Calculated properties

Na<sub>2</sub>MgGeS<sub>4</sub> (I-42m) / PET-MAD-S 1.6+D3(BJ) (machine-learned potential) / C<sub>44</sub> 10.83 GPa / ν<sub>H</sub> 0.300 / longitudinal wave speed c<sub>L</sub> in a polycrystal 4.590 km s⁻¹ / transverse wave speed c<sub>T</sub> in a polycrystalline solid 2.454 km s⁻¹ / Debye temperature derived from elastic moduli 300.9 K
CaNi<sub>2</sub>GeSi (P4/nmm) / MACE-MPA-0 (machine-learned potential) / C<sub>44</sub> 47.27 GPa / ν<sub>H</sub> 0.314 / longitudinal wave speed c<sub>L</sub> in a polycrystal 5.406 km s⁻¹ / transverse wave speed c<sub>T</sub> in a polycrystalline solid 2.818 km s⁻¹ / Debye temperature derived from elastic moduli 373.0 K
Ti<sub>5</sub>Co<sub>7</sub> (P-3m1) / EAM (force field) / C<sub>44</sub> 33.00 GPa / ν<sub>H</sub> 0.352 / longitudinal wave speed c<sub>L</sub> in a polycrystal 5.668 km s⁻¹ / transverse wave speed c<sub>T</sub> in a polycrystalline solid 2.709 km s⁻¹ / Debye temperature derived from elastic moduli 379.2 K
Ga<sub>3</sub>Al<sub>2</sub>P<sub>2</sub>Sb<sub>3</sub> (I-4m2), at the lattice parameters of Ga<sub>3</sub>Al<sub>2</sub>As<sub>2</sub>Sb<sub>3</sub> / MACE-MPA-0 (machine-learned potential) / C<sub>44</sub> 39.94 GPa / ν<sub>H</sub> 0.239 / longitudinal wave speed c<sub>L</sub> in a polycrystal 4.520 km s⁻¹ / transverse wave speed c<sub>T</sub> in a polycrystalline solid 2.646 km s⁻¹ / Debye temperature derived from elastic moduli 290.5 K